Computed values

Within r2SCAN+rVV10, a full inhibitor layer of CF3COOH (bound by CF3COOH → C2O2F3* + ½ H2) on clean TiN(100) surface (surface cell area 1.78 nm², 5.6 molecules nm⁻²) is found to have a mean interatomic distance of the O-Ti bonds to the surface of 2.05 Å, an average Bader charge on each molecule's largest adsorbed fragment of -0.69 e and a change in the cell's dipole moment from the uninhibited surface (positive if its positive end points outward) of -2.94 e Å.